First-principles data

RuO(acac) adsorbed on the Ru(0001) surface, acac: acetylacetonate; rev-vdW-DF2 (remark: this method missed its lab check); E_f (vs. Ru(s), CH4(g), H2O(g), H2(g)) 4.71 eV
amorphous Al2O3 film surface with an areal OH density of 7.2/nm², MoO2Cl2 adsorbed on a full inhibitor layer of HCOOH (bound by HCOOH + OH* → CHO2* + H2O; 4.5 per nm²), less one molecule per cell,, 1.11 nm² cell, gas at 10 Pa; transition-state theory on ωB97M-V//r2SCAN+rVV10 (remark: not checked against measurements; one patch of a glass that a learned potential made; the slab has a lower form; with estimated vibrations); common logarithm of the fraction of sites occupied by the intact molecule at equilibrium at 400 °C, disregarding reactions -7.6
TiO2 (rutile phase, 8-f.u. supercell, 1 Ti replaced with Ge), (101) film clamped to the lattice of RuO2, space group P-1, the ideal rutile cell's axes, single domain at 0 K and fixed strain; r2SCAN+rVV10 with PBEsol's Born charges and ε∞ (remark: this method missed its lab check; undoped rutile TiO2 comes out much too soft); smallest principal static dielectric constant εs,min 106; second-largest eigenvalue of the total (electronic + ionic) dielectric tensor 130; ε_static (largest eigenvalue) 149
amorphous InGaZnO4 of low density (5.53 g/cm³), 96 O atoms, defect-free, quenched sample 5; HSE06 on r2SCAN geometries (remark: such values missed their lab check; a learned potential made the glass); overall mean magnitude of the ¹⁷O NMR quadrupolar coupling C_Q 3.93 MHz; mean absolute ¹⁷O C_Q of the 50 OM3 sites (M = metal) 4.99 MHz; mean absolute ¹⁷O C_Q of the 45 OM4 sites (M = metal) 2.69 MHz
gaseous RhCp(CO)(NCMe)⁺, cation of: (acetonitrile)(carbonyl)(cyclopentadienyl)rhodium; ωB97M-V//ωB97X-D3(BJ); ground state multiplicity M 2
Cl on O's site in amorphous In-Zn oxide (In:Zn = 2:1); HSE06 (remark: a learned potential made the glass; not checked against measurements; the sites that gave a value needn't be typical); standard deviation σ of the site-resolved reaction energies for filling oxygen vacancies of charge 0 from ½Cl2 to give defects of charge +1 with the Fermi level at the bottom of the conduction band 0.30 eV
wurtzite AlN carrying Zn on the cation sublattice at 2.08% site occupancy and O on the anion sublattice at 2.08% site occupancy, stress-free, one quasi-random Al47ZnN47O cell; r2SCAN+rVV10; basal-plane static dielectric constant at fixed strain 7.79; ε33^S (static) 9.17
gas-phase dissociative ionization e⁻ + Ru(CO)3(PMe3) → Ru(CO)2(PMe3) + CO⁺ + 2 e⁻; ωB97M-V//ωB97X-D3(BJ) (remark: not checked against measurements); 0 K thermochemical threshold energy 15.96 eV